First-principles data

Crystal, Case, Theory, Hole effective mass (harmonic mean over directions) [m_e], E_strained − E_unstrained [meV/atom], Uniaxial stress σ (positive in tension) [GPa], experiment
zinc-blende gallium(III) nitride, uniaxial strain ε = +0.8% along [110], DFT (PBEsol), 0.367, 0.621, 2.178, unstrained GaN (phase not stated): hole mass = 0.6 m_e (4 K)